We ran HSE06+D3(BJ) on a neutral Ti vacancy (site 1 of 2) in HfTi4Te10 in P-3m1 (45-atom cell) and found that its DOS within ~0.4 eV of E_F is 0.350 states/eV per atom.

When the (100) facet of tetragonal CuGaNSr in P4/nmm, no. 129 (15.0 Å thin film) is calculated with OFR2, the workfunction is 2.72 eV.

When a neutral Zn interstitial in Cd4Zn4Se7Te in Pmm2 (32-atom cell, from the pure elements) is calculated with vdW-DF-cx (remark: doubtful: it includes the strain energy of another functional's geometry), the E_f is 2.43 eV.

We ran DFT-PBEsol on tetragonal AgAuCu4Y6 in I4/mmm, no. 139 and found that its E_form is -0.35 eV/atom.